DFT results

r2SCAN meta-GGA run on orthorhombic ThOsGe2 in No. 63 finished: calculated band gap = 0.00 eV
r2SCAN+rVV10 run on monoclinic Mg(BF4)F in No. 15 finished: net moment = 0.00 μB per atom
r2SCAN meta-GGA run on orthorhombic ScPd2Be2Al in No. 65 finished: density = 5.88 g/cm³, energy above competing phases = 80 meV/atom, cohesive energy = 4.52 eV/atom, states at Fermi level = 0.58 per eV per atom
r2SCAN, averaged at 300 K run on monoclinic TlInCl2 in No. 12 finished: mean hole mass = 0.48 mₑ
r2SCAN+rVV10 run on monoclinic Bi4Re2O13 in No. 7 finished: static permittivity = 13.2
HSE06 hybrid DFT run on orthorhombic KTi3TaO9 in No. 31 finished: calculated band gap = 4.49 eV
r2SCAN+rVV10 run on zinc-blende SnGe finished: energy of formation = 0.03 eV per atom
r2SCAN meta-GGA run on tetragonal SrNi2Ge2 in No. 139 finished: share of sunlight that a flat surface absorbs = 45 %, plasmonic quality −ε1/ε2 at 532 nm = 0.00, reflectance at 532 nm = 44 %, transmittance of daylight through a film 10 nm thick = 36 %, contrast of the reflectance between polarisations at 532 nm = 7 points